Mo2Ru3Ni (#156) by r²SCAN => density of states within about 0.2 eV of the Fermi energy 1.019 states/eV per atom